First-principles data

the gas-phase protolysis PtF6 + (CH3)2NNH2 → Pt(CH3N(CH3)NH)F5 + HF by ωB97M-V//ωB97X-D3(BJ) => ratio of the Eckart tunneling-corrected to the uncorrected rate constant at 100 °C (highest TS, singlet pathway) 1, ratio of the Eckart tunneling-corrected to the uncorrected rate constant at 200 °C (highest TS, singlet pathway) 1, ratio of the Eckart tunneling-corrected to the uncorrected rate constant at 300 °C (highest TS, singlet pathway) 1, ratio of the Eckart tunneling-corrected to the uncorrected rate constant at 400 °C (highest TS, singlet pathway) 1
gas-phase protolysis TaH3Cp2 + HI → TaH2Cp2I + H2 by ωB97M-V//ωB97X-D3(BJ) => Eckart-barrier tunneling enhancement factor at the highest saddle point at 100 °C 1.2, Eckart-barrier tunneling enhancement factor at the highest saddle point at 200 °C 1.1, Eckart-barrier tunneling enhancement factor at the highest saddle point at 300 °C 1.1, Eckart-barrier tunneling enhancement factor at the highest saddle point at 400 °C 1
gas-phase reaction of IrH(CO)$_{3}$ with Si$_{2}$H$_{6}$ giving the oxidative-addition product IrH(SiH$_{3}$)$_{2}$(CO)$_{3}$ by ωB97M-V//ωB97X-D3(BJ) => Eckart-barrier tunneling enhancement factor at the highest saddle point at 100 °C 1, Eckart-barrier tunneling enhancement factor at the highest saddle point at 200 °C 1, Eckart-barrier tunneling enhancement factor at the highest saddle point at 300 °C 1, Eckart-barrier tunneling enhancement factor at the highest saddle point at 400 °C 1
protonolysis reaction TiBr$_{2}$Cl$_{2}$(g) + HCl(g) → TiBrCl$_{3}$(g) + HBr(g) by ωB97M-V//ωB97X-D3(BJ) => Eckart-barrier tunneling enhancement factor at the highest saddle point at 100 °C 1.2, Eckart-barrier tunneling enhancement factor at the highest saddle point at 200 °C 1.1, Eckart-barrier tunneling enhancement factor at the highest saddle point at 300 °C 1.1, Eckart-barrier tunneling enhancement factor at the highest saddle point at 400 °C 1